Fe-Pd-Al compound FePd2Al3 (P-3m1) by DFT (LDA) => computed band gap 0.00 eV
niobium cobalt arsenide Nb2Co3As6 (C2/m) by r²SCAN+rVV10 => computed band gap 0.00 eV
sodium rhenium oxide Na5ReO6 (C2/m) by r²SCANh => computed band gap 3.57 eV
CO2 (P4_2/mnm) by r²SCAN+rVV10 => computed band gap 7.19 eV
cesium chromium silver telluride Cs48CrAg15Te16 (I4mm) by hybrid DFT (HSE06) => computed band gap 1.00 eV
Al2SbAs (P-4m2) by hybrid DFT (HSE06) => computed band gap 1.33 eV
lithium yttrium indium fluoride Li3Y2InF12 (C2/c) by G0W0 with spin-orbit coupling => computed band gap 9.73 eV
HfHO (P4/nmm) by hybrid DFT (HSE06) => computed band gap 0.00 eV
In2Se2S (Cc) by G0W0 with spin-orbit coupling => computed band gap 2.15 eV
Be6MgC2N2 (R3m) by hybrid DFT (HSE06) => computed band gap 1.71 eV
HgTeS3 (P2_1/c) by hybrid DFT (HSE06) => computed band gap 2.60 eV
Y-Co-Ga compound YCo4Ga8 (I4/mmm) by DFT (r2SCAN) => computed band gap 0.00 eV
In2CuGeO6 (P2_1/c) by DFT (r2SCAN) => computed band gap 1.73 eV
Mg-V-Pd compound MgV2Pd2 (I4/mmm) by DFT-PBEsol => computed band gap 0.00 eV
RhVO4 (P2/c) by hybrid DFT (HSE06) => computed band gap 0.71 eV
cesium tin germanide Cs4SnGe8 (Cm) by hybrid DFT (HSE06) => computed band gap 2.14 eV
HgMgSeS (R3m) by hybrid DFT (HSE06) => computed band gap 1.24 eV
Ni2SiTe4 (R3m) by r²SCAN+rVV10 => computed band gap 0.00 eV
cesium mercury oxide Cs2HgO2 (I4/mmm) by hybrid DFT (HSE06) => computed band gap 3.51 eV
CdTh5Se4 (I4/m) by hybrid DFT (HSE06) => computed band gap 0.00 eV
titanium ruthenium oxide Ti2RuO6 (P-42_1m) by DFT (r2SCAN) => computed band gap 0.00 eV
beryllium tungsten nitride BeWN2 (P6_3mc) by hybrid DFT (HSE06) => computed band gap 1.88 eV
Cu3BaPSe5 (P-1) by DFT (r2SCAN) => computed band gap 0.10 eV
SO (P2_1) by r²SCAN+rVV10 => computed band gap 1.80 eV
yttrium gallium nitride Y4GaN5 (Pca2_1) by DFT (r2SCAN) => computed band gap 0.61 eV
lanthanum magnesium silicide La2MgSi2 (P4/mbm), spin polarization neglected by DFT (r2SCAN) => computed band gap 0.00 eV
cesium cadmium vanadium selenide Cs3Cd2VSe6 (C2/c) by hybrid DFT (HSE06) => computed band gap 1.73 eV
hafnium aluminum carbide HfAlC (Pmma) by DFT-PBEsol => computed band gap 0.00 eV
manganese gallium silicide MnGaSi (Pnma) by hybrid DFT (HSE06) => computed band gap 1.77 eV
aluminum tantalum vanadium oxide Al6TaV3O16 (P1) by hybrid DFT (HSE06) => computed band gap 3.23 eV
AsF (P21) by r²SCAN+rVV10 => computed band gap 0.59 eV
Ti2GeO5 (P21/c) by r²SCAN+U => computed band gap 1.76 eV